Q: What does GGA-PBEsol give for interstitial N at the coincidence interface of Si-terminated CoSi2(111) with N-terminated WC-type TaN(0001) (one solute atom per 0.86 nm², matched at 7:12 surface cells, rotated by 10.9°, TaN strained by -2.2% and -2.2%) (remark: the same calculation in r2SCAN missed its lab check; an idealized interface, with no sites tried inside the TaN; a lower structure may exist; the clean interface may be only metastable; the conductor would break within itself first; the fracture surfaces are metastable)?
A: The Rice-Wang change in the work of separation per solute atom (negative if embrittling) (solute on the TaN fracture surface) is 1.39 eV.

Q: What does r²SCAN give for Cu-site Mn at the symmetric tilt grain boundary with (101) boundary plane and [010] tilt axis in θ-CuAl<sub>2</sub> (area per solute atom of 0.92 nm²) (remark: not checked against measurements; a lower structure of the clean boundary exists)?
A: The Rice-Wang change in the work of separation per solute atom (negative if embrittling) (solute at its most stable site on either fracture surface) is 0.02 eV, the change in the work of separation per area (solute at its most stable site on either fracture surface) is 0.00 J/m² and the free-surface segregation energy from a substitutional site in bulk CuAl2 (negative if bound) (solute at its most stable site on either fracture surface) is -0.02 eV.